First-principles data

PET-OMat-S (machine-learned potential) run on ordered In₀.₅Al₀.₅P [I4̄2d, no. 122], biaxial ε∥ = -1.5%, (001) plane finished: lowest optical phonon frequency at Γ (imaginary shown as negative) = 79.41 1/cm
r²SCAN run on CaMg₂BN₃ [P6₃/mmc, no. 194], -1.5% (0001) biaxial strain, out-of-plane dimension fixed finished: lowest optical phonon frequency at Γ (imaginary shown as negative) = 44.56 1/cm
optPBE-vdW run on RuPSe [P2₁/c, no. 14] finished: lowest optical phonon frequency at Γ (imaginary shown as negative) = 129.0 1/cm
PET-OMat-S (machine-learned potential) run on TaRhPt [P63/mmc] finished: lowest optical phonon frequency at Γ (imaginary shown as negative) = 51.21 1/cm